the second intermediate in the aqueous cleavage of the Ge-O bond of Ge(OH)-OGeOH (a cluster model of GeO) by HF2⁻, 3 further explicit waters, etchant at 1 mol/L, associative path; at this point: adduct by ωB97M-V/SMD//B3LYP-D4 => Ge-O Wiberg bond order (bond to the leaving group) 0.48, intrinsic atomic orbital charge on the central Ge 0.88 e, intrinsic atomic orbital charge on the leaving O -0.76 e, Ge-F Wiberg bond order (new bond) 0.52
fourth transition state in the aqueous cleavage of the Ge-O bond of Ge(GeH3)(OH)2-OGeH3 (a cluster model of germanium's native oxide) by HF, 3 further explicit waters, etchant at 1 mol/L, associative path; at this point: Ge-O breaks by ωB97M-V/SMD//B3LYP-D4 => Ge-O Wiberg bond order (bond to the leaving group) 0.12, intrinsic atomic orbital charge on the central Ge 1.38 e, intrinsic atomic orbital charge on the leaving O -0.82 e
intermediate in the aqueous cleavage of the Ge-O bond of Ge(GeH3)2(OH)-OGeH3 (a cluster model of germanium's native oxide) by HF2⁻, 3 further explicit waters, etchant at 1 mol/L, associative path; at this point: adduct by ωB97M-V/SMD//B3LYP-D4 => Ge-O Wiberg bond order (bond to the leaving group) 0.44, intrinsic atomic orbital charge on the central Ge 0.92 e, intrinsic atomic orbital charge on the leaving O -0.82 e, Ge-F Wiberg bond order (new bond) 0.31
first transition state in the aqueous cleavage of the Ge-O bond of Ge(OH)3-OSiH3 (a cluster model of SiGe's oxide) by HF2⁻, 6 further explicit waters, etchant at 1 mol/L, associative path; at this point: Ge-F forms by ωB97M-V/SMD//B3LYP-D4 => Ge-O Wiberg bond order (bond to the leaving group) 0.68, intrinsic atomic orbital charge on the central Ge 1.75 e, intrinsic atomic orbital charge on the leaving O -1.00 e, Ge-F Wiberg bond order (forming bond) 0.16